First-principles data

| compound | symmetry | method | cell volume per atom [Å³ per atom] |
|---|---|---|---|
| Sr3Mg3Pt5TiO18 | P312 | r2SCAN | 14 |